First-principles data

compound, space group, system, functional, remark, electron affinity [eV], experiment
VCdI4, -, "neutral V-on-I antisite (next to 1 Cd and 2 V) in a sheet, 36-atom cell", hybrid DFT (HSE06), doubtful, 3.7, -
Ge2 O3, "R-3, #148", "sheet, 2 layers", r²SCAN+rVV10, -, 2.4, -
Al1 Se1, "P6_3mc, #186", "sheet, 1 layer", DFT (LDA), -, 4.1, -
(110)-oriented O6 V2 Zn1 surface, "Amm2, #38", 5.6 Å film, hybrid DFT (HSE06), -, 5.2, -
(110)-oriented Ba1 N1 O1 Y1 surface, "Pca2_1, #29", 10.9 Å film, r²SCAN+rVV10, -, 1.0, -
(001)-oriented Cu1 S2 Sb1 surface, "C2/c, #15", 10.6 Å film, DFT (LDA), -, 4.9, Cu1 S2 Sb1 (Pnma): electron affinity = 3.43 eV (XPS)
(100)-oriented Se4 Sr5 Te1 surface, "I4/m, #87", 19.9 Å film, PBEsol+D3(BJ), -, 2.0, -
(110)-oriented TiNiGe half-Heusler surface, -, 9.9 Å film, hybrid DFT (HSE06), -, 4.0, -
(100)-oriented As1 Li2 S4 Tl1 surface, "I-42m, #121", 6.6 Å film, DFT (r2SCAN), -, 4.0, -
C2 Mn1 O6, "R-3, #148", "sheet, 2 layers", DFT (r2SCAN), -, 5.7, -
In2 S3 Si1, "P-1, #2", "sheet, 1 layer", rVV10, -, 3.0, -
Bi1 I2 S2 Sb1, "Pmn2_1, #31", "sheet, 1 layer", DFT (LDA), -, 4.1, -